Simulation summary

r²SCAN+rVV10 run on monoclinic Ga2SrBr4 in C2/m, monoclinic finished: electron effective mass along b = 0.51 m_0, me* at 4° from [10−1] = 0.94 m_0, electron effective mass in a direction tilted 22 degrees from the perpendicular to the ab plane = 2.8 m_0
DFT (r2SCAN) run on CsPO3 in Pnma finished: electron effective mass along the c axis = 0.43 m_0, electron effective mass along the a axis = 0.49 m_0, electron effective mass along b = 0.53 m_0